formula  case  method  remark  result
gaseous SiHClI  name: chloroiodosilyl radical  binary-encounter-Bethe (BEB) theory on G0W0 levels//ωB97X-D3(BJ)  this method missed its lab check  peak value of the total electron ionisation cross-section Q_ion 12.7 Å²
gaseous ScI  name: scandium monoiodide  binary-encounter-Bethe (BEB) theory on G0W0 levels//ωB97X-D3(BJ)  not checked against measurements; a ground state's spin is unsure  peak value of the total electron ionisation cross-section Q_ion 11.4 Å²; E(σ_max) for electron-impact ionization 48 eV
gaseous WCl5(NiPr2)  name: pentachloro(diisopropylamido)tungsten  binary-encounter-Bethe (BEB) theory on Hartree-Fock orbitals with an ωB97M-V threshold  not checked against measurements  peak value of the total electron ionisation cross-section Q_ion 35.6 Å²; E(σ_max) for electron-impact ionization 76 eV
gaseous Sn(allyl)Cl3  name: (allyl)trichlorotin  binary-encounter-Bethe (BEB) theory on G0W0 levels//ωB97X-D3(BJ)  this method missed its lab check  peak value of the total electron ionisation cross-section Q_ion 21.4 Å²
gaseous LaCl2(NHtBu)  name: (tert-butylamido)dichlorolanthanum  binary-encounter-Bethe (BEB) theory on G0W0 levels//ωB97X-D3(BJ)  not checked against measurements  peak value of the total electron ionisation cross-section Q_ion 27.0 Å²; E(σ_max) for electron-impact ionization 70 eV
gaseous SnCl3(NHMe)  name: trichloro(methylamido)tin  binary-encounter-Bethe (BEB) theory on G0W0 levels//ωB97X-D3(BJ)  this method missed its lab check  peak value of the total electron ionisation cross-section Q_ion 18.9 Å²
gaseous Ru(C6H6)2  name: bis(benzene)ruthenium  binary-encounter-Bethe (BEB) theory on G0W0 levels//ωB97X-D3(BJ)  not checked against measurements  peak value of the total electron ionisation cross-section Q_ion 38.3 Å²; E(σ_max) for electron-impact ionization 69 eV
gaseous P(NH2)3  name: triaminophosphine  binary-encounter-Bethe (BEB) theory on G0W0 levels//ωB97X-D3(BJ)  this method missed its lab check  peak value of the total electron ionisation cross-section Q_ion 12.3 Å²
gaseous BaF2  name: barium difluoride  binary-encounter-Bethe (BEB) theory on Hartree-Fock orbitals with an ωB97M-V threshold  this method missed its lab check; too low, as an outer core shell is left out  peak value of the total electron ionisation cross-section Q_ion 5.92 Å²
gaseous YO  name: yttrium monoxide  binary-encounter-Bethe (BEB) theory on G0W0 levels//ωB97X-D3(BJ)  not checked against measurements  peak value of the total electron ionisation cross-section Q_ion 7.84 Å²; E(σ_max) for electron-impact ionization 62 eV
gaseous (CH2SiH2)2  name: 1,3-disilacyclobutane  binary-encounter-Bethe (BEB) theory on G0W0 levels//ωB97X-D3(BJ)  this method missed its lab check  peak value of the total electron ionisation cross-section Q_ion 14.2 Å²
gaseous InH2(AsH3)  name: (arsine)dihydridoindium  binary-encounter-Bethe (BEB) theory on Hartree-Fock orbitals with an ωB97M-V threshold  this method missed its lab check  peak value of the total electron ionisation cross-section Q_ion 10.4 Å²